| Formula | Symmetry | System | Functional | Remark | Log10 of the equilibrium pairing constant (the pairs' concentration over the product of the lone atoms', all per host atom, in dilute solution at 100 °C) | Log10 of the equilibrium pairing constant (the pairs' concentration over the product of the lone atoms', all per host atom, in dilute solution at 400 °C) |
|---|---|---|---|---|---|---|
| Mo | Im3̄m | Al_Mo-H_i pair, 108-site supercell | RPBE on rescaled r2SCAN geometries | not checked against measurements; only an order of magnitude, with no vibrational entropy | 2.1 | 1.7 |
| Ru | P6₃/mmc | substitutional Mn-Mn pair on Ru sites, 96-site supercell | r2SCAN | not checked against measurements; the functionals find different magnetic states; this functional magnetizes the host in some of these cells, perhaps spuriously; only an order of magnitude, with no vibrational entropy | 2.1 | 1.7 |